Calculations on orthorhombic SrCaGe(100) deposited on rhombohedral KPrTe₂(10-14) with r2SCAN+rVV10 yield a work of separation of 0.705 J/m², a shortest distance across of 3.11 Å and an interface dipole of -0.958 eV.
With HSE06 with r2SCAN's spin-orbit shift, we obtain for SnSe on SnSe2 (remark: unreliable, as it has next to no gap) a calculated lower sheet's gap of 1.45 eV and a calculated upper sheet's gap of 1.51 eV.
With r2SCAN+rVV10, we obtain for tetragonal SrHCl(001) deposited on tetragonal PdS(001) a work of separation of 0.392 J/m², a shortest distance across of 2.54 Å and an interface dipole of -0.627 eV.
With HSE06+SOC, we obtain for In0.1875Al0.8125Sb/GaAs0.0625Sb0.9375 on GaAs0.0625Sb0.9375(001) an electron barrier from the first layer into the second of -0.442 eV, a hole barrier from the first layer into the second of -0.258 eV, a calculated first layer's gap of 1.26 eV and a calculated second layer's gap of 0.561 eV.
With r2SCAN+rVV10 with HSE06 band edges, we obtain for Fm-3m NbN(100) on P6322 CaTa4O11(10-12) (remark: this method failed a lab check: a barrier's change between two metals on one substrate) an electron barrier of 1.05 eV and a hole barrier of 3.90 eV.
With r2SCAN+rVV10 with HSE06 band edges, we obtain for monolayer arsenene on Ga(010) (remark: the sheet didn't stay whole; this method failed a lab check: a barrier's change between two contacts, against spectra) an electron barrier of 0.718 eV and a hole barrier of 1.39 eV.
With r2SCAN+rVV10, we obtain for R-3m NaScO2(0001) on I-42d CuInS2(101) a work of separation of 0.368 J/m², a shortest distance across of 2.77 Å and an interface dipole of -2.95 eV.
With r²SCAN, we obtain for amorphous Al2Ba2O5 on 4H-SiC (remark: a learned potential made the glass) an insulator density of 4.29 g/cm³ and an insulator's optical permittivity of 2.97.
With r2SCAN+rVV10, we obtain for rhombohedral KLuS₂(0001) deposited on TiO₂(101) (I4₁/amd) a work of separation of 0.423 J/m², a shortest distance across of 2.76 Å and an interface dipole of -3.47 eV.
Calculations on rock-salt NdSb(100) deposited on tetragonal TiAlN₂(001) [rock salt (100)] with r2SCAN+rVV10 yield a work of separation of 1.32 J/m², a shortest distance across of 2.74 Å and a contact potential of 2.33 eV.
With r2SCAN+rVV10 with HSE06 band edges, we obtain for a GaSe(0001) (P6₃/mmc)/tetragonal CuInS₂(101) junction a valence offset (film less substrate) of 0.366 eV and a conduction offset (film less substrate) of 0.971 eV.
With r2SCAN+rVV10, we obtain for tetragonal Ti₂N(110) deposited on orthorhombic PbZrO₃(011) (remark: this method failed a lab check: work of separation) a work of separation of 3.28 J/m².
Calculations on CuZn₃ (P6₃/mmc) with r²SCAN yield a net moment of 0.0 μB/atom.
With r2SCAN+rVV10, we obtain for monolayer phosphorene on RuO2(110) (remark: the sheet didn't stay whole) a unrelaxed work of separation of 1.87 J/m², a spacing of 1.57 Å, a work function of the contact of 5.46 eV and a change of vacuum level on adding the sheet of -1.09 eV.
With r²SCAN, we obtain for the (100) surface of MnFeGa (Pnma) a surface energy of 1.7 J/m2.
With r2SCAN+rVV10, we obtain for tetragonal Sn(100) deposited on hexagonal NiSb(10-11) a work of separation of 1.89 J/m², a shortest distance across of 2.50 Å and a contact potential of -0.492 eV.
With HSE06+SOC, we obtain for Al0.9375Ga0.0625As0.5P0.5/Zn0.0625Mg0.9375S on Ge(110) a hole barrier from the first layer into the second of 2.07 eV, a calculated first layer's gap of 2.00 eV and a calculated second layer's gap of 4.37 eV.
Calculations on the corundum-structured Al₂O₃(0001)/Ag(111) interface with r2SCAN+rVV10 (remark: this method failed a lab check: a work of adhesion's change between two substrates) yield a work of separation of 0.910 J/m², a work of adhesion (at most twice the metal's surface energy) of 0.910 J/m² and a contact angle of 105 degrees. In the lab, Ag on Al2O3 shows a work of adhesion of 0.435 J/m² (polycrystal, solid metal, sintered at 700 C in H2).
Calculations on bcc W(100) on ferroelectric orthorhombic ZrO₂(100) with r2SCAN+rVV10 with HSE06 band edges (remark: this method failed a lab check: a barrier's change between two metals on one substrate) yield an electron barrier of 1.48 eV and a hole barrier of 4.02 eV.
Calculations on Sm/InAs(001) with r2SCAN with HSE06 band edges (remark: this method failed a lab check: a barrier's change between two contacts on one III–V crystal; this method failed a lab check: a barrier's change between two nitrides or other such compounds on Si or Ge; 4f levels left out) yield an electron barrier of -0.614 eV and a hole barrier of 0.863 eV.
Calculations on BiGaO₃ (Pcca) with r²SCAN yield a density of 7.79 g/cm³, an energy above competing phases of 16 meV/atom and a cohesive energy of 4.41 eV/atom.
Calculations on Sb2Te3 on MoS2 with r2SCAN+rVV10 yield a binding energy of 16.0 meV/Å², a spacing of 3.50 Å and an interface dipole of -0.124 eV.
Calculations on GaSb/In₀.₅Al₀.₃₇₅Ga₀.₁₂₅As₀.₇₅Sb₀.₂₅, strained to GaSb (001) with HSE06+SOC yield an electron barrier from the first layer into the second of -0.339 eV, a hole barrier from the first layer into the second of 0.438 eV, a calculated first layer's gap of 0.589 eV and a calculated second layer's gap of 0.688 eV.
Calculations on Pm-3m BaZrO3(100) on Fm-3m PbS(100) with r2SCAN+rVV10 with HSE06 band edges yield a valence offset (film less substrate) of -2.33 eV and a conduction offset (film less substrate) of 1.90 eV.